With DFT-PBEsol, we obtain for the tetragonal zirconium dioxide(100) surface (t_film = 5.3 Å) an electron affinity of 2.1 eV. In the lab, ZrO2 (phase not stated) shows an electron affinity of 2.5 eV. With PBE+D3(BJ), we obtain for the (110) surface of InGaP2 in Pmn21 (10.7 Å film) an electron affinity of 3.5 eV. With HSE06@PBE, we obtain for the (11-20) surface of SnSi3 in R3m (8.1 Å film, hydrogen-capped) an electron affinity of 3.2 eV. With DFT-PBEsol, we obtain for the high-pressure rhombohedral KO₃Cl(112̄0) surface (t_film = 14.3 Å) an electron affinity of 1.2 eV. With r²SCAN+D3(BJ), we obtain for a 2D slab of ZnSn₅O₆ in #6 (thickness 1 layer) (remark: doubtful) an electron affinity of 2.4 eV. With DFT (LDA), we obtain for a 2D slab of tetragonal tin monoxide (N = 3 layers) an electron affinity of 4.1 eV. As measured, SnO (P4/nmm) has an electron affinity of 3.8 eV (printed film about 4 nm thick, UPS). With PBE+D3(BJ), we obtain for a 2D slab of alpha-magnesium chloride (N = 3 layers) an electron affinity of 2.3 eV. Calculations on the (11-20) surface of CdHgSeTe in R3m (8.9 Å film) with DFT-PBEsol yield an electron affinity of 4.5 eV. Calculations on a sheet of CdHgBr4 with DFT-PBEsol yield an electron affinity of 4.9 eV. Calculations on the zinc oxide(100) surface in #136 (t_film = 8.3 Å) with WC yield an electron affinity of 4.5 eV. Experiment gives ZnO (phase not stated) an electron affinity of 4.1 eV (from conduction band level). With DFT-PBE, we obtain for the (110) surface of chalcopyrite AgInSe2 in I-42d (4.4 Å film) an electron affinity of 4.1 eV. With PBE+D3(BJ), we obtain for a 2D slab of Bi₄Sb₂Se₃Te₆ in #8 (N = 2 layers) (remark: doubtful) an electron affinity of 4.4 eV.